First-principles data

r²SCAN gives Sc6Ge2SiS3 (C2/m) a ρλ product along the least favorable axis of 46.5 ×10⁻¹⁶ Ω m².
r²SCAN gives TaAl4 (I4/m) a ρλ product along the least favorable axis of 20.7 ×10⁻¹⁶ Ω m².
r2SCAN+U+rVV10 gives CsCu2MoBr8 (C2/m) a ρλ product along the least favorable axis of 614 ×10⁻¹⁶ Ω m² and a spin polarization of the current of 100 %.
r²SCAN predicts that Ca2Rh5Ga2Sn (P4/mbm) has a ρλ product along the least favorable axis of 38.4 ×10⁻¹⁶ Ω m².
r²SCAN predicts that LaAg10Al2 (Fmmm) has a ρλ product along the least favorable axis of 20.7 ×10⁻¹⁶ Ω m².
r²SCAN predicts that TaCu2Zn3 (P4/mmm) has a ρλ product along the least favorable axis of 15.1 ×10⁻¹⁶ Ω m².
r2SCAN+U gives Na2MnRuO6 (P21/c) a ρλ product along the least favorable axis of 25.7 ×10⁻¹⁶ Ω m² and a spin polarization of the current of -71 %.
r²SCAN gives ScFe4B4 (P21/m) a ρλ product along the least favorable axis of 28.8 ×10⁻¹⁶ Ω m² and a spin polarization of the current of 2 %.
r²SCAN predicts that Mn2AlSi (Pmmm) has a ρλ product along the least favorable axis of 34.0 ×10⁻¹⁶ Ω m².
r²SCAN predicts that La2Cu4ZnGe3 (P-4m2) has a ρλ product along the least favorable axis of 23.2 ×10⁻¹⁶ Ω m².
r²SCAN predicts that Y5CuGa4 (P4/mmm) has a ρλ product along the least favorable axis of 40.3 ×10⁻¹⁶ Ω m².
r²SCAN predicts that Ti3FeRh2 (Cmmm) has a ρλ product along the least favorable axis of 13.4 ×10⁻¹⁶ Ω m² and a spin polarization of the current of 34 %.